Simulation summary

TiZnIn$_2$ [P4/mmm], Ga$_\text{Zn}$ defect, 1/8 substitution by HSE06 -> substitution energy 0.2 eV
Cd$_2$Zn$_5$S$_6$Te [R3m], Va$_\text{S}$[0] defect (site 5 of 6), 42-atom simulation cell, with respect to the elemental phases by MACE-MPA-0 (machine-learned potential) -> formation enthalpy 3.3 eV
Ge$_3$Si$_2$C [I-4m2] by MACE-MPA-0 (machine-learned potential) -> formation energy from the elements 0.3 eV/atom
Ba$_2$OsInO$_6$ [Fm-3m], Va$_\text{In}$[0] defect, 40-atom simulation cell by PBEsol (remark: not the ground state; doubtful) -> computed E$_{gap}$ (HOMO-LUMO) 0.000 eV
Ta$_3$NbW$_2$C$_3$ [P3m1], Va$_\text{W}$[0] defect (site 1 of 2), 36-atom simulation cell by r²SCAN -> mean outward displacement of first-shell atoms from the defect site -0.031 angstrom, maximum displacement of a host atom from its unrelaxed position 0.084 angstrom
Mo$_2$Ga$_2$C [P6$_3$/mmc], Li$_\text{Ga}$ defect, 1/16 substitution by PBEsol -> substitution energy 1.0 eV
NbWCo$_6$ [P-6m2], Fe$_\text{Co}$ defect (site 1 of 2), 1/18 substitution by SevenNet-0 (machine-learned potential) -> substitution energy -0.1 eV
L12 Fe$_3$Pt, Co$_\text{Pt}$ defect, 1/8 substitution by r²SCAN -> lattice parameter a 3.729 angstrom, average bond length at the dopant site (12 nearest neighbors) 2.591 angstrom, volume change per atom -1.121 %